First-principles data

* Ti solute at the Σ = 27 (115)[1-10] symmetrical tilt boundary in face-centred cubic Cu, substitutional at Cu site, 1.0 solute atoms/nm²: DFT (r2SCAN) (remark: may depend on the cell's size) shortest Ti-Cu contact 2.55 Å, Bader charge on the titanium solute 1.41 e, GB expansion along the plane normal, referenced to the clean GB 0.03 Å